Simulation summary

crystal	case	theory	remark	specific resistance [fΩ m²]	mean reflection coefficient for electrons [%]	Landauer conductance per unit area [×10¹⁵ S/m²]
junction of two Cu3Au-type Al3Sc(111) electrodes separated by a layer of N with an areal density of 11.5 atoms nm⁻²	stack given from the bottom upwards, close-packed rows parallel, two leads in alignment	r²SCAN + Landauer transport	this method missed its lab check on sharp joins of pure metals; an idealized interface	3.10	62.6	0.2020